Calculated properties

crystal; symmetry; system; method; remark; result
Ga₂O₃ (gallium sesquioxide); #167; corundum lattice, sheared along [11̄00] on the (0001) plane, remaining stresses kept at zero; DFT (r2SCAN); this method missed its lab check; "τ_ideal (true shear stress, first peak) 9.74 GPa; normalized ideal shear strength τ_max/G 0.113"
amorphous InGaZnO_x (In/Ga/Zn molar ratio 2/1/2); -; "In atom (bonded to 6 O; to 5 O without the defect; 2.72 Å from the defect) at an O vacancy (charge 0; the missing O was bonded to 2 In and 1 Zn; nearest metals In at 1.9 Å, Zn at 2.3 Å, Zn at 2.6 Å, In at 2.7 Å and Zn at 3.2 Å)"; DFT (r2SCAN); "such values missed their lab check, which had only other elements; a learned potential made the glass; it may ionize in a larger cell"; "¹¹⁵In nuclear quadrupole coupling constant (C_Q) 301 MHz; asymmetry ηQ of the quadrupole coupling tensor 0.50"